First-principles data

orthorhombic WRuIrPt [Pmm2] / PW91 / near-Fermi-level density of states (DOS, window half-width ≈ 0.2 eV) 0.863 states/eV per atom / mean Fermi velocity ⟨vF⟩ 3.341 10⁵ m/s
trigonal CaAl2Si2 [P-3m1], in the SrAl2Si2 lattice / r²SCAN / near-Fermi-level density of states (DOS, window half-width ≈ 0.2 eV) 0.066 states/eV per atom
tetragonal Ti2Ag [I4/mmm] / GGA-PBEsol / near-Fermi-level density of states (DOS, window half-width ≈ 0.2 eV) 0.749 states/eV per atom / mean Fermi velocity ⟨vF⟩ 3.167 10⁵ m/s / isotropically averaged Drude plasma energy 4.041 eV / ab-plane unscreened plasma frequency 3.768 eV / bare c-axis plasma frequency ωp,c 4.537 eV / ⟨ρλ⟩ (orientational average) 12.73 10⁻¹⁶ Ω m²
tetragonal Sr2TaSnO6 [P4/mmm] / PW91 (remark: doubtful) / near-Fermi-level density of states (DOS, window half-width ≈ 0.2 eV) 0.115 states/eV per atom
orthorhombic WMoO5 [Amm2] / r²SCAN / near-Fermi-level density of states (DOS, window half-width ≈ 0.2 eV) 0.290 states/eV per atom
hexagonal SbVC2 [P6_3mc] / LDA / near-Fermi-level density of states (DOS, window half-width ≈ 0.2 eV) 0.553 states/eV per atom
δ-Pd2Al3 / GGA-PBE / near-Fermi-level density of states (DOS, window half-width ≈ 0.2 eV) 0.246 states/eV per atom
TiN, -2% [001] uniaxial strain / PW91 / near-Fermi-level density of states (DOS, window half-width ≈ 0.2 eV) 0.423 states/eV per atom / mean Fermi velocity ⟨vF⟩ 7.012 10⁵ m/s / elastic strain energy 6.760 meV atom⁻¹ / uniaxial stress σ (positive in tension) -11.37 GPa
tetragonal Mn6ZnGeC2 [P4/mmm], +1% [001] uniaxial strain / AM05 / near-Fermi-level density of states (DOS, window half-width ≈ 0.2 eV) 0.769 states/eV per atom / spin polarization near the Fermi level -32.26 % / maximum site-projected spin moment 1.859 Bohr magnetons
cubic SnC [Fm-3m] / GGA-PBEsol / near-Fermi-level density of states (DOS, window half-width ≈ 0.2 eV) 0.423 states/eV per atom / mean Fermi velocity ⟨vF⟩ 6.610 10⁵ m/s / isotropic shear modulus μ (Hill approximation) 105.7 GPa / E_VRH 255.8 GPa / C11 264.0 GPa / C12 88.28 GPa
rhombohedral VTaCSi [R3m], [0001] axis strained by +2%, remaining dimensions unchanged / GGA-PBE / near-Fermi-level density of states (DOS, window half-width ≈ 0.2 eV) 0.911 states/eV per atom / mean Fermi velocity ⟨vF⟩ 3.405 10⁵ m/s / elastic strain energy 4.203 meV atom⁻¹ / uniaxial stress σ (positive in tension) 5.356 GPa
BaIr2B2 [I4/mmm], on the lattice of BaIr2P2 / r²SCAN / near-Fermi-level density of states (DOS, window half-width ≈ 0.2 eV) 0.307 states/eV per atom
Fe2CoNi [P4/mmm], +0.5% biaxial strain in the (001) plane / LDA / near-Fermi-level density of states (DOS, window half-width ≈ 0.2 eV) 1.323 states/eV per atom / spin polarization near the Fermi level -77.06 % / maximum site-projected spin moment 2.641 Bohr magnetons
hexagonal TiCuBi [P6_3/mmc] / GGA-PBEsol / near-Fermi-level density of states (DOS, window half-width ≈ 0.2 eV) 0.956 states/eV per atom / spin polarization near the Fermi level 5.67 % / maximum site-projected spin moment 0.599 Bohr magnetons
rhombohedral ScAlAs2 [R-3m] / GGA-PBE / near-Fermi-level density of states (DOS, window half-width ≈ 0.2 eV) 0.193 states/eV per atom / mean Fermi velocity ⟨vF⟩ 4.757 10⁵ m/s
Cd3B2Pb3C2 [P-6m2], at 12 GPa / GGA-PBE / near-Fermi-level density of states (DOS, window half-width ≈ 0.2 eV) 0.335 states/eV per atom
HfMo2 [Fd-3m] / PW91 / near-Fermi-level density of states (DOS, window half-width ≈ 0.2 eV) 0.527 states/eV per atom
orthorhombic ordered Hf0.25Zr0.25Ti0.5N [Pmmm], +1.6% biaxial strain parallel to (010) / r²SCAN / near-Fermi-level density of states (DOS, window half-width ≈ 0.2 eV) 0.416 states/eV per atom / half-trace of the in-plane stress tensor (compression negative) 8.885 GPa
monoclinic Mo2ReS6 [Cm], -3% biaxial strain parallel to (001) / GGA-PBE / near-Fermi-level density of states (DOS, window half-width ≈ 0.2 eV) 0.346 states/eV per atom
monoclinic PtPd2NiSi4 [Pm], [100] axis strained by +2%, remaining dimensions unchanged / GGA-PBEsol / near-Fermi-level density of states (DOS, window half-width ≈ 0.2 eV) 0.285 states/eV per atom / elastic strain energy 4.690 meV atom⁻¹ / uniaxial stress σ (positive in tension) 5.096 GPa
TaMo2WAs6 [Cm], -1.5% uniaxial strain along [010] / GGA-PBEsol / near-Fermi-level density of states (DOS, window half-width ≈ 0.2 eV) 0.465 states/eV per atom / elastic strain energy 1.067 meV atom⁻¹ / uniaxial stress σ (positive in tension) -1.403 GPa
NbSSe, sheet / revPBE / near-Fermi-level density of states (DOS, window half-width ≈ 0.2 eV) 0.898 states/eV per atom
PbSnZnTe3 [P3m1] / GGA-PBEsol (remark: doubtful) / near-Fermi-level density of states (DOS, window half-width ≈ 0.2 eV) 0.131 states/eV per atom
trigonal ZrPt2Se6 [P-3m1], +1.2% biaxial strain parallel to (0001) / GFN1-xTB (tight binding) (remark: doubtful: it relaxed to a cell whose proportions differ from the given one's by over 8%) / near-Fermi-level density of states (DOS, window half-width ≈ 0.2 eV) 0.841 states/eV per atom / elastic strain energy 2.168 meV atom⁻¹ / half-trace of the in-plane stress tensor (compression negative) 1.264 GPa